DFT results

We ran r2SCAN on P42/nmc tetragonal ZrO₂ containing 6.25% silicon on the metal sites (in-plane cell vectors of the polar phase's (111) plane scaled by +1% biaxial strain, own orientation of lowest energy, one special quasi-random Zr₃₀Si₂O₆₄ cell) (remark: not checked against measurements; the tetragonal cell is distorted, and is tetragonal only on average) and found that its shortest pseudocubic lattice parameter is 5.071 angstrom, its median of the three pseudocubic lattice parameters is 5.127 angstrom and its longest cell edge in the pseudocubic setting is 5.236 angstrom.
When a 6-atom Ir cluster on bare GaN(10-10) (lowest flat-lying form) is calculated with r2SCAN+rVV10 (remark: the flat form isn't level), the shortest Ir-Ir internuclear distance in the cluster is 2.35 angstrom, the distance to the nearest surface N atom is 1.96 angstrom, the cluster charge by Bader (QTAIM) partitioning is -0.08 e, the net Hirshfeld spin moment of the cluster is 2.0 μ_B and the E_adh (vs. isolated cluster at its as-adsorbed geometry, positive if bound) is 11.47 eV.
When an O atom (bonded to 1 In, 1 Ga and 1 Zn; 2.88 Å from the defect) at interstitial H (charge -1; as H on metal; nearest metals Zn at 1.6 Å, In at 2.5 Å, Zn at 2.7 Å, Zn at 3.0 Å and In at 3.1 Å) in amorphous InGaZnO4 of low density (4.75 g/cm³) is calculated with r2SCAN (remark: such values missed their lab check; a learned potential made the glass; usually not the lowest form at this charge; includes a lasting rearrangement of the glass), the ¹⁷O C_Q is 4.13 MHz and the ηQ is 0.66.
We ran harmonic transition-state theory on rev-vdW-DF2 on the reaction AlCl2F* → AlClF* + Cl* on Al-terminated γ-TiAl(110) (remark: this method missed its lab check on barriers) and found that its log10 k_fwd (s⁻¹) at 200 °C is 9.4, its log10 k_fwd (s⁻¹) at 300 °C is 10.1, its log10 k_fwd (s⁻¹) at 400 °C is 10.5, its log10 of the reverse reaction rate per site in s⁻¹ at unit coverages and 300 °C is 11.8 and its log10 of the reaction probability per incident gas molecule at 300 °C is 0.0.
We ran B3LYP-D4/C-PCM on the first transition state in the aqueous cleavage of the Si-B bond of SiH2(OH)-BH3⁻ (a cluster model of boron-doped silicon) by water (3 further explicit waters, in pure water, direct path with no adduct; at this point: H transfer) and found that its Si-B bond distance (bond to the leaving group) is 2.016 angstrom and its imaginary frequency magnitude is 518 1/cm.
When the point defect S(Si) in zinc-blende SiGe (ordered alloy, total magnetic moment 1 μB for q = +1 and 0 μB for q = 0) is calculated with r2SCAN + one-dimensional multiphonon theory with HSE06 coupling (remark: from an extrapolated curve; other routes probably dominate; such values missed their lab check badly, and real capture can be far faster), the direct non-radiative multiphonon capture cross-section for electrons at 300 K, defect initially in charge state +1 is 2.3e-18 cm².
We ran harmonic transition-state theory on r2SCAN+rVV10//rev-vdW-DF2 on *CH₂CH → *C₂H₂ + *H on Mo₃Si(110) (Si-terminated) (remark: the same calculation in rev-vdW-DF2 missed its lab check on barriers) and found that its log10 k_fwd (s⁻¹) at 200 °C is 6.3, its log10 k_fwd (s⁻¹) at 300 °C is 7.5, its log10 k_fwd (s⁻¹) at 400 °C is 8.3 and its log10 of the reverse reaction rate per site in s⁻¹ at unit coverages and 300 °C is 9.6.
When Al self-diffusion along the Σ3 (112)[1-10] symmetric tilt grain boundary in fcc Al is calculated with PBEsol (remark: the same calculation in r2SCAN missed its lab check), the Em(V_Al) along [11̄0] is 0.35 eV, the Em(V_Al) along [111̄] is 0.49 eV, the diffusion barrier of the Al self-interstitial along [11̄0] is 0.31 eV and the diffusion barrier of the Al self-interstitial along [111̄] is 0.33 eV.
When NaCl-type GaN with Sb substituting 8.33% of the cations (zero stress, one Ga₄₄Sb₄N₄₈ special quasirandom structure (SQS)) is calculated with r2SCAN (remark: the same calculation in r2SCAN+rVV10 missed its lab check; a structure has almost no gap, so the k-mesh may be too coarse), the energy relative to the wurtzite phase is 862.4 meV per formula unit.
We ran r2SCAN+rVV10//rev-vdW-DF2 on the reaction CH3O* → CH3* + O* on Rh(111) (remark: not checked against measurements; the slab's lower magnetic state isn't used) and found that its reaction energy E_rxn, non-interacting separate adsorbates is -0.42 eV.
We ran HSE06 on r2SCAN+rVV10 geometries on wurtzite GaN co-doped with Zn (12.5% of cation sites) and Mo (4.17% of cation sites) (0 GPa, one Ga₄₀Zn₆Mo₂N₄₈ quasirandom supercell, spatially uniform +P to −P switching through P6_3/mmc) (remark: not checked against measurements) and found that its ferroelectric switching barrier is 367.5 meV per formula unit.
We ran HSE06-D3(BJ)//r2SCAN+rVV10 on the reaction Co* + 2 Cl* + THF(g) → Co vacancy + CoCl2(THF)(g) at a top Co atom (originally bonded to 5 Cl) on CoCl₂(101̄4) surface (1.49 nm² supercell) (remark: not checked against measurements) and found that its energy of the overall reaction per atom removed is 2.03 eV.